Calculated properties

## clean InN(0001)-(2×2) surface with In adatoms, neutral Ca atom on In's site, 1.30 nm² surface cell
r2SCAN+rVV10 results
remark: includes a rearrangement of the surface; its electronic state is in doubt; the polar slab has an unscreened field; the reference's carrier lies at the surface, so it depends on that one's depth
Bader atomic charge of Ca in the fifth atomic layer from the surface: 1.48 e